First-principles data

| compound | symmetry | system | method | remark | (100) out-of-plane strain [%] |
|---|---|---|---|---|---|
| beta-cristobalite silicon(IV) oxide | I-42d | +4.5% biaxial strain in the (100) plane | DFT (r2SCAN) | doubtful | 1.996 |
| Ag2 Ca1 Mg2 | I4/mmm | +1% biaxial strain in the (100) plane | DFT (r2SCAN) | doubtful: the k-mesh, or the interpolation on it, may be too coarse | -1.274 |
| RbSiH2 | C2 | +2% biaxial strain in the (100) plane | DFT (r2SCAN) | - | -1.695 |
| PbO | Pnma | -2% biaxial strain in the (100) plane | r2SCAN+rVV10 | - | 1.542 |